First-principles data

Formula, Space group, System, Method, Remark, Result
the reaction SiHCl3* → SiHCl2* + Cl* on Ni/Si-terminated NiSi(111) precovered with 1.9 dmap per nm², -, "1.54 nm² cell, dmap: 1-dimethylamino-2-propoxide", harmonic transition-state theory on RPBE//rev-vdW-DF2, the layer has a lower arrangement that the search missed; the saddle is mainly another motion than the bond's breaking, "log10 kb (s⁻¹ per site, unit coverages) at 300 °C -8.5"
dissociation of adsorbed RuCl2(CO)3 into adsorbed RuCl2(CO)2 and CO on the Al-terminated RuAl(100) surface precovered with 14.9 aluminum atoms per nm², -, A = 1.07 nm², RPBE//rev-vdW-DF2, "it may split as it lands; the layer is metastable; only an estimate, as no saddle converged; further bonds break past the saddle", forward activation barrier from the adsorbed reactant 0.73 eV
c-In2O3, -, "substitutional tellurium on the oxygen site, spin magnetic moments of 1 and 0 μB in charge states +3 and +2, respectively, metastable in charge state +3", r2SCAN, it has rearranged away from the named sites; one charge is never the lowest (negative U), "configuration-coordinate difference ΔQ between the q = +3 and q = +2 equilibrium geometries 8.49 amu^½ Å; max. atomic displacement, +3/+2 0.56 angstrom"
TaC, "Fm-3m, No. 225", "substrate-free layer, 2.9 nm thick, parallel to the (100) plane, 13-layer slab", r2SCAN, this method missed its lab check on elements' work functions, Φ 3.59 eV
single Ca atom on free-standing monolayer 1H-MoTe2 with a single Mo vacancy, -, -, rev-vdW-DF2 on r2SCAN+rVV10 geometries, not checked against measurements; a trap on the path costs more to leave; leaving the opening costs more, out-of-plane migration barrier through the layer from the landing site 0.74 eV
"dangling bond on a silicon atom with two nitrogen and one oxygen nearest neighbors, in the vicinity of the Si2N2O/Si(001) interface", -, "3.4 Å into the amorphous Si2N2O from interface 2, total charge 0, reaction: Si• + HF → Si-F + H", LC-ωPBE, "one path at one site in one model; the released atom ends up bonded, not free; an end point may not be fully relaxed; more than one step, with one saddle converged; the path dips below its start; the reactants have a lower arrangement; not checked against measurements", Ea (forward) 1.41 eV
clean GaN(10-10), -, "reaction Ga(CH3)3(g) → Ga(CH3)2* + CH3* (dissociative adsorption; Ga(CH3)2 goes to the N atom and CH3 to the Ga atom) at two top atoms that face each other across a trough (bare Ga and bare N), 1.32 nm² cell", rev-vdW-DF2//r2SCAN+rVV10, not checked against measurements, E_ads before reaction (negative = bound) -1.35 eV; E(product) − E(separated reactants) -1.73 eV
reaction RuCp2* → Ru(cyclo[CCHCHCHCH])(Cp)* + H* on Ru(10-15) precovered with 1.8 (Cp) per nm², -, A = 1.69 nm², optB88-vdW//rev-vdW-DF2, the same calculation in rev-vdW-DF2 missed its lab check on clean surfaces' barriers; it binds differently on the clean surface, ΔETS relative to the clean surface (gas-phase reference for both) 1.09 eV
clean Ir(111), -, "band of the umbrella of CH3 bonded to Al and Ir (one mode per cell) at the reacting site before the step Cl* + AlMe2* → AlMe2Cl (earlier: AlMe2Cl monomer dissociates at its bond to Cl), simulation cell of 1.0 nm²", PBEsol, such values missed their lab check in r2SCAN+rVV10, harmonic wavenumber 1183 1/cm
bare monoclinic HfO2(-111), -, "surface O atom (bonded to 2 Hf, and to Co of the adsorbate; 0.1 Å above the adsorbate-free surface's top heavy atom) beside reacted dicobalt hexacarbonyl tert-butylacetylene (rearranged), coverage 0.76 per nm²", r2SCAN on r2SCAN+rVV10 geometries, "other products may be lower; less sure, as electrons probably drifted into a level that the hole pulls down", "Bader charge on O in the core-hole state, including the charge of the hole -0.78 e"
β-Si3N4(0001) with 6.0 NH2 and 6.0 NH per nm², -, "reaction N-SiH2(NHtBu)* + NH2 → N-SiH(NH2)(NHtBu)* + H (ligand's substitution by a radical; following N-H* + SiH2(NHtBu)2 → N-SiH2(NHtBu)* + tBuNH2; the grafted Si is bonded to one NH of the surface), 1.50 nm² cell", rev-vdW-DF2//r2SCAN+rVV10, not checked against measurements, energy of the separated products relative to the separated reactants -0.71 eV
InAlP2, P-4m2, Er on In's site, HSE06, -, only thermodynamically stable charge state 0.00 e